When CuB2AsS2 (space group I-4m2, no. 119) is calculated with HSE06, the theoretical band gap is 1.1 eV.

We ran PBE on chalcopyrite zinc germanium phosphide and found that its theoretical band gap is 1.1 eV. Experiment gives it a band gap of 2.2 eV.

We ran HSE06 on sodium borohydride (space group P4_2/nmc, no. 137) and found that its theoretical band gap is 7.6 eV.

When ThMgN2 (space group P3m1, no. 156) is calculated with HSE06+D3, the theoretical band gap is 3.2 eV.